Computed values

Ni$_5$Sb (space group Cmmm) / r²SCAN / color coordinate L* 83 / a* -1 / b* (CIELAB color) 6 / chroma in the CIE L*a*b* colour space 6
TiRh$_3$Na$_3$S$_8$ (space group R$\bar{3}$m) / r²SCAN / 4d-projected electron count per Rh site in the occupied bands 7.8 / normalized first moment of the occupied Rh 4d projected density of states about the VBM -2.51 eV / 3d-projected electron count per Ti site in the occupied bands 2.5 / normalized first moment of the occupied Ti 3d projected density of states about the VBM -3.14 eV / 3p-projected electron count per S site in the occupied bands 4.7 / normalized first moment of the occupied S 3p projected density of states about the VBM -3.17 eV
silicon diselenide (SiSe$_2$) (space group I$\bar{4}$2d) / r²SCAN+rVV10 / electron density-of-states effective mass 1.4 mₑ / effective density of states at the conduction band edge at 300 K 4.2e+19 cm^-3 / energy separation to the next conduction band 0.00 eV / effective mass of holes 1.1 mₑ / hole density-of-states effective mass 2.9 mₑ / valence-band effective DOS at 300 K 1.2e+20 cm^-3
CrNpF6 (space group C2/m) / r²SCAN+U / maximum local spin magnetic moment μ$_{spin}$ within a sphere 3.44 μB
Ca2MgTcO6 (space group P21/c) / r²SCAN / volume per atom 11.4 Å^3/atom
α-NiS (space group P63/mmc) / r²SCAN / dE_g/dP -20.7 meV/GPa / computed bandgap volume deformation potential α$_V$ 2.33 eV / computed derivative of the smallest direct gap with respect to ln V 1.83 eV / slope of ln(magnetic moment) vs. ln(volume) 0.84 / inverse volume compressibility 113 GPa; vs experiment: bulk modulus 156 GPa (NiAs type, isothermal, powder XRD)
Rh$_2$FeV (space group P4/mmm) / r²SCAN / average imaginary part of the interband relative permittivity (800–2500 nm) 33
Cu$_2$BaSe$_2$ (space group Fddd) / r²SCAN / m$_e$* 0.20 mₑ
GaZn$_5$Ag$_4$ (space group P4/mmm) / r²SCAN / density 8.77 g/cm3
cesium tetraiodoferrate(III) (CsFeI$_4$) (space group Ccce) / r²SCAN+U+rVV10 / electric field gradient (EFG) V$_{zz}$ at cesium nuclei 4.07 ×10²¹ V/m² / (V$_{xx}$ − V$_{yy}$)/V$_{zz}$ at the Cs site 0.47 / absolute value of eQV_zz/h at the cesium nucleus 0.338 MHz / highest Cs NQR frequency 0.071 MHz / electric field gradient (EFG) V$_{zz}$ at iron nuclei -1.28 ×10²¹ V/m² / (V$_{xx}$ − V$_{yy}$)/V$_{zz}$ at the Fe site 0.99
Ga$_9$Ir$_2$ (space group Pc) / r²SCAN / shear elastic modulus 60.3 GPa / tensile modulus 153 GPa / Poisson's ratio σ 0.27 / density 9.32 g/cm3 / inverse volume compressibility 108 GPa / universal anisotropy index A^U 0.36
Ag2NiCl6 (space group Pnnm) / r²SCAN+U / magnetic moment per atom 0.00 μB/atom